Crystal & Symmetry & System & Theory & Remark & Result \\
\hline
La$_{3}$OY & Pm$\bar{3}$m, no. 221 & - & r2SCAN meta-GGA & - & V/N 28.0 Å3/atom \\
GeSi & Pnnm, no. 58 & - & r2SCAN meta-GGA & - & isotropic shear modulus μ (Hill approximation) 63.08 GPa; isotropic Young's modulus in the Voigt–Reuss–Hill (VRH) scheme 151.5 GPa; Poisson's ratio ν$_{H}$ in the Hill approximation 0.201; calculated Vickers hardness (empirical relation) 9.524 GPa; isotropic aggregate V$_{P}$ 6.554 km/s \\
B$_{2}$C$_{8}$HgN$_{8}$ & P$\bar{3}$m1, no. 164 & (0001) biaxial strain, ε$_{∥}$ = +3%, ε$_{⊥}$ = 0 & SCAN & - & calculated minimum vertical band gap 5.182 eV \\
S$_{3}$Se$_{7}$SnW$_{4}$ & P3m1, no. 156 & - & GFN1-xTB (tight binding) & - & V/N 17.7 Å3/atom \\
MnRh2Ti & Fm-3m & on the lattice of MnRh2Ga & r2SCAN meta-GGA & doubtful & average Fermi velocity 3.727 10⁵ m/s \\
F$_{2}$LaS$_{2}$Sb & Pmn2$_{1}$, no. 31 & - & r2SCAN+D3(BJ) & - & D$_{calc}$ 5.250 g cm⁻³; average nearest-neighbour interatomic distance 2.449 Å; unit-cell parameter a 3.957 Å; unit-cell edge length b 6.935 Å; lattice parameter c 8.363 Å; mean distance between the lanthanum site and the 6 closest atoms 2.682 Å \\
BaO$_{8}$S$_{2}$Sr & R$\bar{3}$, no. 148 & - & HSE06 hybrid DFT & - & bulk elastic modulus 44 GPa \\
In$_{2}$MgTe$_{4}$ & I4/m, no. 87 & - & PET-OMAD-S (machine-learned potential) & - & V/N 33.5 Å3/atom \\